| Crystal | Space group | System | Functional | Remark | Result | experiment |
|---|---|---|---|---|---|---|
| CrMoCN | P3m1 | (11-20) surface, 5.6 Å film | BEEF-vdW | - | electronic DOS in a window of about ±0.2 eV centered on the Fermi energy 0.835 states/eV per atom | - |
| Li3BrI2 | Imm2 | - | HSE06 hybrid DFT | - | calculated band-gap energy 5.3 eV | - |
| CoV7 (100) surface | I4/mmm | 4.1 Å slab | HSE06 hybrid DFT | doubtful: it includes the strain energy of another functional's geometry | γ_surf 2.9 J m⁻² | - |
| Ni2PtCo2 | - | (10-11) slab, about 9 Å thick, orientation given in the ordered crystal's axes, with palladium in place of the outermost cobalt | DFT (PBEsol) | - | workfunction 5.1 eV | - |
| ZrTa2Ir2Ga2 | R-3m | - | vdW-DF-C09 | - | electronic DOS in a window of about ±0.4 eV centered on the Fermi energy 0.405 states/eV per atom | - |
| AlCu2TeSe2 | Cmc2_1 | - | r²SCAN+D3(BJ) | - | mean atomic volume 23 Å3/atom | - |
| PbFCl-type NdSeF (100) surface | - | 6.0 Å slab | PET-OMat-S (machine-learned potential) | - | γ_surf 0.7 J m⁻² | - |
| Sb6SeTe8 | C2/m | two-dimensional structure, layer number N = 1 | HSE06+D3 | - | ionisation energy 5.2 eV | - |
| Mg2HgZnTe4 | P-4m2 | Li substituting for Hg, 1 in 4 | r2SCAN meta-GGA | - | lattice parameter a 4.510 Å; lattice constant c 12.80 Å; average of the 4 shortest interatomic distances from the doping site 2.721 Å; per-atom volume change ΔV/V_0 -1.128 % | - |
| double perovskite strontium aluminum niobate | - | substitutional sodium impurity at the aluminum site, 1 out of 4 | r²SCAN+rVV10 | - | total magnetic moment per cell 2 μB; largest local spin magnetic moment μ_spin 0.436 μB | - |
| BiGaMg2N4 | Pmc2_1 | - | r2SCAN meta-GGA | - | mean atomic volume 14 Å3/atom | - |
| RbIrTe2 | R-3m | (11-20) surface, 8.2 Å film | HSE06 hybrid DFT | - | calculated smallest valence-to-conduction band gap at the same k-point 0.995 eV | - |
| LiNbO3-type lithium tantalate | - | - | HSE06 hybrid DFT | - | calculated largest spacing between adjacent energy levels near the Fermi level 5.411 eV; calculated HOMO-LUMO energy gap ΔE_HL 5.411 eV | band gap = 4.6 eV |
| Zn3Cd2S5 | Cm | neutral cadmium vacancy (site 1 of 2), vs. pure elements, 30 atoms/cell | r2SCAN meta-GGA | - | E_form 4.4 eV | - |
| Sr8Bi4OF2 | I4/mmm | Sn substituting for Bi (14-fold site), 1 in 8 | MACE-MPA-0 (machine-learned potential) | - | energy of substitution 0.9 eV | - |
| SnAl5Ca2Sr3 | P-6m2 | neutral strontium vacancy (5-fold site), cell size N_atoms = 33 | r2SCAN meta-GGA | - | electronic DOS in a window of about ±0.4 eV centered on the Fermi energy 0.436 states/eV per atom | - |